Computed values

r2SCAN+rVV10 predicts that ordered K0.5Na0.5MgCl3 (space group C2/c, monoclinic) has an effective electron mass at 3° to the c direction of 0.43 m₀ and an electron effective mass perpendicular to that direction of 0.47 m₀.

r2SCAN+rVV10 shifted to the HSE06 gap predicts that C10H12Cl2O4 (space group P21/c, monoclinic) has an index of refraction at 589 nm for light polarized 37° from the c-axis of 1.56, a real part of the refractive index for E ∥ b at 589 nm of 1.74 and a refractive index at 589 nm for light polarized at 45° to a of 2.11.

DFT-r2SCAN gives BaIr2In2 (space group I4/mmm, tetragonal) an intraband plasma frequency of 4.16 eV, an rms Fermi velocity ⟨v_F²⟩^(1/2) of 5.87 ×10⁵ m/s, a product of resistivity and mean free path of 17.5 ×10⁻¹⁶ Ω m², a plasma frequency along the direction where it is lowest of 3.66 eV, a Drude plasma energy (maximum over directions) of 5.01 eV and a ρ × λ (best axis) of 12.5 ×10⁻¹⁶ Ω m².

DFT-r2SCAN gives Sc2Ti4Al3N3 (space group C2/c) a calculated bandgap of 0.00 eV.

DFT-r2SCAN gives BaRhPdSi2 (space group I-4m2, tetragonal) an unscreened Drude plasma energy of 4.01 eV, a lowest principal unscreened plasma frequency of 2.99 eV, a lowest plasmon energy of 11.66 eV, a plasmonic figure of merit −ε′/ε″ at 633 nm of 0.54, a solar absorptance at zero transmittance of 46 % and a light transmittance τv of a 10 nm layer of 42 %.

DFT-r2SCAN predicts that YFePd6 (space group P4/mmm, tetragonal) has a L* of 77, a CIELAB red-green coordinate a* of 0.00, a CIE 1976 b* coordinate of -6 and a metric chroma C*ab of 6.

DFT-r2SCAN predicts that rhodium monoxide (RhO) (space group P42/mmc, tetragonal) has a formation energy per atom of -0.67 eV per atom. Experiment gives RhO (phase not stated) a formation enthalpy of -21.7 kcal/mol (298 K).

DFT-r2SCAN predicts that Ca2PdInO6 (space group P21/c) has a palladium site moment of 0.27 Bohr magnetons.